initially bare rutile SnO2(110), after replacing 0.8 O per nm² by 2 F each, 1.29 nm² cell / rev-vdW-DF2//r2SCAN+rVV10 (remark: sensitive to the slab's thickness) / shift of the vacuum level from the unmodified surface (against the potential deep in the slab) 0.30 eV